Calculated properties

Q: What does r²SCAN-D4//PBE0-D3(BJ) give for the gas-phase reaction Mg(dmap)2 + H2O → Mg(OH)(dmap) + Hdmap (dmap: 1-dimethylamino-2-propoxo) (remark: not checked against measurements; the saddle lies below the separated products; the reactants first form a complex; the barrier from the reactants' complex may be much higher)?
A: The apparent enthalpy barrier of the single step at 298 K, relative to infinitely separated reactants is -83.0 kJ/mol.

Q: What does r²SCAN-D4//ωB97X-D3(BJ) give for the O-atom transfer MoO2F2(g) + CO(g) → MoOF2(g) + CO2(g) (remark: the same calculation in ωB97M-V missed its lab check on activation energies)?
A: The 298 K activation enthalpy for the singlet channel measured from the separated-reactant asymptote is 82.9 kJ/mol.

Task: estimate the PW6B95-D3(BJ)//ωB97X-D3(BJ) (ωB97X-V for some structures) result for the gas-phase oxidative addition of HCl to Ru(C6H6) to form RuH(C6H6)Cl (remark: the same calculation in ωB97M-V missed its lab check on activation energies; spin-contaminated).
Answer: 298 K activation enthalpy for the singlet channel measured from the separated-reactant asymptote -8.9 kJ/mol

Q: What does CCSD(T)//PBE0-D3(BJ) give for the gas-phase reaction PF3 + NH3 → PF2(NH2) + HF (remark: not checked against measurements; the barrier from the reactants' complex may be much higher)?
A: The apparent enthalpy barrier of the single step at 298 K, relative to infinitely separated reactants is 120.9 kJ/mol.